Simulation summary

| compound | symmetry | case | method | remark | result | observed |
|---|---|---|---|---|---|---|
| LiN2NaO6 | R-3 | Zn_Li, 1 in 4 | SevenNet-l3i5 (machine-learned potential) | - | substitution energy 1.66 eV | - |
| Al2NbO8Ta | Cm | - | DFT (PBEsol) | - | hole mass (harmonic mean over directions) 2.748 m_e | - |
| O4PbRu | P-421m | - | DFT-LDA | doubtful: it includes the strain energy of another functional's geometry | energy of formation -1.27 eV per atom | - |
| (0 1 0) Na2O4S-V surface | - | 12.2 Å film | HSE06@PBE | - | computed band gap 6.13 eV | - |
| (11-20) hexagonal FeTe surface | P63/mmc | 4.0 Å film | r2SCAN meta-GGA | doubtful: it includes the strain energy of another functional's geometry | surface energy 0.19 J/m² | - |
| Co3Cu | Pm-3m | - | EAM (force field) | - | shear modulus (Hill average) 61.88 GPa; Young's modulus (Hill average) 165.2 GPa; highest zone-centre vibration of the computed cell 308.7 cm⁻¹; energy of mixing from Co and Cu in the Fm-3m structure 19.34 meV/atom; Poisson's ratio (Hill average) 0.335; longitudinal speed of sound in a polycrystal 5.313 km/s | - |
| ClCrO | - | isolated sheet | DFT (PBE) | - | electron affinity 4.49 eV | - |
| ordered Sc0.5In0.5N | P3m1 | - | HSEsol | - | computed band gap 2.46 eV | - |
| La2O6ScY | Pm | - | DFT (PBE) | - | volume 16.8 Å³ per atom | - |
| In2PAs | R-3m | (11-20) surface, 9.8 Å film | DFT-LDA | - | work function 4.71 eV | - |
| (0 0 1) GeRuTi surface | P4/nmm | 18.2 Å film | DFT (PBE) | - | density of states within about 0.2 eV of the Fermi level 0.445 states/eV per atom | - |
| beta-SnF2 | P212121 | (001) surface, 12.4 Å film | DFT (PBEsol) | - | mean distance to the nearest neighbour 2.074 Å; distance between the film's outermost nuclei 11.76 Å; shortest distance between two atoms 2.069 Å | - |
| (1 1 1) CdZr3 surface | Pm-3m | 10.1 Å film | DFT (PBEsol) | - | mean distance to the nearest neighbour 3.023 Å; distance between the film's outermost nuclei 7.668 Å; shortest distance between two atoms 3.009 Å | - |
| RhCo4 | I4/m | - | RPBE | - | net moment 1.52 μB per atom | - |
| ordered Ga0.75Al0.25P | P-4m2 | Si_P (next to 4 Ga), 1 in 16 | r2SCAN+D3(BJ) | - | substitution energy 2.06 eV | - |
| CMoW | I-4m2 | - | DFT (PBE) | - | energy of formation -0.08 eV per atom | - |
| BaCoNiAs2 | I-4m2 | (100) surface, 8.1 Å film | DFT-LDA | - | net moment 0.00 μB per atom | - |
| AlGaO6Te | P-421m | - | r2SCAN meta-GGA | - | lowest optical phonon at the zone centre (negative if imaginary) 136.5 cm⁻¹ | - |
| (0 0 1) CoNiPt surface | P2/m | 6.4 Å film | vdW-DF-cx | - | density of states within about 0.2 eV of the Fermi level 1.338 states/eV per atom; spin polarisation near the Fermi level -74.57 %; largest spin moment on one atom 1.910 μB | - |
| (1 1 0) N2ScY surface | P4/mmm | 21.3 Å film | DFT (PBE) | - | ionization potential 3.23 eV | - |
| MgPbO2 | P4mm | sheet, 1 layer | rev-vdW-DF2 | doubtful | electron affinity 2.42 eV | - |
| SnSi2Ge3 | P3m1 | (11-20) surface, 8.1 Å film, hydrogen-capped | DFT (PBEsol) | - | computed smallest direct gap 1.108 eV | - |
| CoFe | Cmmm | - | DFT (PBE) | - | density of states within about 0.2 eV of the Fermi level 0.936 states/eV per atom; mean Fermi velocity 3.662 10⁵ m/s; spin polarisation near the Fermi level -64.59 %; largest spin moment on one atom 2.485 μB | CoFe (Pm-3m): ordered moment 2.8 μB (for Fe, ordered alloy, approximate, neutron diffraction and magnetization) |
| (0 1 0) Bi2S3Sb2Te3 surface | Cm | 4.1 Å film | HSE06@PBE | - | electron affinity 3.30 eV | - |